Calculated properties

When the Zn 2p3/2 core level of Zn$_{8}$Se$_{7}$S (space group F$\bar{4}$3m) is calculated with HSE06 hybrid DFT, the core-level-to-VBM binding energy difference is 1018.18 eV. We ran r2SCAN meta-GGA on the Sn 3d core level of wurtzite-stannite copper zinc tin sulphide (reference: white tin, in space group 141) and found that its core-level-to-VBM binding energy difference is 486.48 eV, its shift in binding energy is 1.58 eV, its core-level shift in the initial-state approximation is 0.88 eV and its screening contribution to ΔE$_{B}$ is 0.70 eV. We ran HSE06 hybrid DFT on the O 1s core level of In$_{6}$WO$_{12}$ (space group R$\bar{3}$) and found that its core-level-to-VBM binding energy difference is 526.31 eV. We ran HSE06 hybrid DFT on the In 3d5/2 core level of InGa$_{3}$N$_{4}$ (space group Cm) and found that its core-level-to-VBM binding energy difference is 440.02 eV. We ran HSE06 hybrid DFT on the Al 2p3/2 core level of Sr3AlAs3 (space group Cmce) and found that its core-level-to-VBM binding energy difference is 72.77 eV. We ran r2SCAN meta-GGA on the As 3d core level of Ga$_{8}$BiAs$_{7}$ (space group F$\bar{4}$3m) (reference: arsenic, in space group 166) and found that its core-level-to-VBM binding energy difference is 40.76 eV, its shift in binding energy is -0.94 eV, its core-level shift in the initial-state approximation is -1.16 eV and its screening contribution to ΔE$_{B}$ is 0.22 eV. We ran r2SCAN meta-GGA on the O 1s core level of IGZO (space group Cmcm) (reference: IrO2, in space group 136) and found that its core-level-to-VBM binding energy difference is 528.77 eV, its shift in binding energy is -1.23 eV, its core-level shift in the initial-state approximation is -2.79 eV and its screening contribution to ΔE$_{B}$ is 1.57 eV. We ran HSE06 hybrid DFT on the Bi 4f7/2 core level of BiSc$_{3}$S$_{6}$ (space group P2$_{1}$/m) and found that its core-level-to-VBM binding energy difference is 156.16 eV. When the Sc 2p core level of Y$_{3}$ScO$_{6}$ (space group Ia$\bar{3}$) (reference: scandium, in space group 194) is calculated with r2SCAN meta-GGA, the core-level-to-VBM binding energy difference is 398.78 eV, the shift in binding energy is 0.48 eV, the core-level shift in the initial-state approximation is -2.17 eV and the screening contribution to ΔE$_{B}$ is 2.65 eV. When the Ba 3d core level of barium zinc fluoride (space group Cmc2$_{1}$) (reference: barium, in space group 229) is calculated with r2SCAN meta-GGA, the core-level-to-VBM binding energy difference is 777.82 eV, the shift in binding energy is -2.68 eV, the core-level shift in the initial-state approximation is -5.49 eV and the screening contribution to ΔE$_{B}$ is 2.81 eV. When the Sc 2p core level of Sc2TeSe2 (space group Immm) (reference: scandium, in space group 194) is calculated with r2SCAN meta-GGA, the core-level-to-VBM binding energy difference is 399.80 eV, the shift in binding energy is 1.50 eV, the core-level shift in the initial-state approximation is 0.64 eV and the screening contribution to ΔE$_{B}$ is 0.86 eV. When the Ga 2p3/2 core level of In$_{3}$GaSb$_{4}$ (space group P$\bar{4}$3m) is calculated with HSE06 hybrid DFT, the core-level-to-VBM binding energy difference is 1113.95 eV.